{"formula": "V9Ir", "sg": "C2/m", "xc": "PBEsol+DMFT", "largest lasting moment of a d shell in the paramagnet [μB]": 0.257, "largest instantaneous moment of a d shell [μB]": 1.891, "mass enhancement of the quasiparticles": 1.276}
{"formula": "HfTaNbWC4", "sg": "Cm", "xc": "PBEsol+DMFT", "largest lasting moment of a d shell in the paramagnet [μB]": 0.000, "largest instantaneous moment of a d shell [μB]": 1.657, "mass enhancement of the quasiparticles": 1.016}
{"formula": "TiMn2B4", "sg": "Immm", "xc": "PBEsol+DMFT", "largest lasting moment of a d shell in the paramagnet [μB]": 1.620, "largest instantaneous moment of a d shell [μB]": 2.423}
{"formula": "LaMn2Si2N", "sg": "Cmmm", "xc": "PBEsol+DMFT", "largest lasting moment of a d shell in the paramagnet [μB]": 2.007, "largest instantaneous moment of a d shell [μB]": 2.603}
{"formula": "Hf3Ni2Si3Ge", "sg": "Cm", "xc": "PBEsol+DMFT", "largest lasting moment of a d shell in the paramagnet [μB]": 0.034, "largest instantaneous moment of a d shell [μB]": 0.977, "mass enhancement of the quasiparticles": 1.047}
{"formula": "LaRu2Zn2C", "sg": "P4/mmm", "xc": "PBEsol+DMFT", "largest lasting moment of a d shell in the paramagnet [μB]": 0.070, "largest instantaneous moment of a d shell [μB]": 1.468, "mass enhancement of the quasiparticles": 1.084}
{"formula": "ZrCrSb", "sg": "Pnma", "xc": "PBEsol+DMFT", "largest lasting moment of a d shell in the paramagnet [μB]": 3.578, "largest instantaneous moment of a d shell [μB]": 3.819}
{"formula": "CaFeOTe", "sg": "P2_1/m", "case": "biaxial ε_∥ = -1%, (001) plane", "xc": "PBEsol+DMFT", "largest lasting moment of a d shell in the paramagnet [μB]": 3.764, "largest instantaneous moment of a d shell [μB]": 3.799}
{"formula": "Ti3GeO", "sg": "Cmcm", "case": "on the lattice of Zr3GeO", "xc": "PBEsol+DMFT", "largest lasting moment of a d shell in the paramagnet [μB]": 0.261, "largest instantaneous moment of a d shell [μB]": 1.665, "mass enhancement of the quasiparticles": 1.374}
{"formula": "LaNi4Si", "sg": "Cmmm", "xc": "PBEsol+DMFT", "largest lasting moment of a d shell in the paramagnet [μB]": 0.071, "largest instantaneous moment of a d shell [μB]": 1.010, "mass enhancement of the quasiparticles": 1.315}
{"formula": "TaNi2Al5", "sg": "I4/mmm", "case": "at 6 GPa", "xc": "PBEsol+DMFT", "largest lasting moment of a d shell in the paramagnet [μB]": 0.034, "largest instantaneous moment of a d shell [μB]": 0.908, "mass enhancement of the quasiparticles": 1.048}
{"formula": "Co3Ni3Pt2", "sg": "Pmmm", "xc": "PBEsol+DMFT", "largest lasting moment of a d shell in the paramagnet [μB]": 1.242, "largest instantaneous moment of a d shell [μB]": 1.767, "mass enhancement of the quasiparticles": 2.665}
{"formula": "Co3CuMg2", "sg": "P3m1", "case": "at 4.5 gigapascals", "xc": "PBEsol+DMFT", "largest lasting moment of a d shell in the paramagnet [μB]": 0.772, "largest instantaneous moment of a d shell [μB]": 1.550, "mass enhancement of the quasiparticles": 2.358}
{"formula": "Fe2Ni", "sg": "Immm", "case": "+1% biaxial strain in the (010) plane", "xc": "PBEsol+DMFT", "largest lasting moment of a d shell in the paramagnet [μB]": 1.672, "largest instantaneous moment of a d shell [μB]": 2.333, "mass enhancement of the quasiparticles": 3.591}
{"formula": "ZrCo6P4", "sg": "P-6m2", "xc": "PBEsol+DMFT", "largest lasting moment of a d shell in the paramagnet [μB]": 0.172, "largest instantaneous moment of a d shell [μB]": 1.378, "mass enhancement of the quasiparticles": 1.379}
{"formula": "SrRhBr6", "sg": "R-3m", "xc": "PBEsol+DMFT", "largest lasting moment of a d shell in the paramagnet [μB]": 0.653, "largest instantaneous moment of a d shell [μB]": 1.371}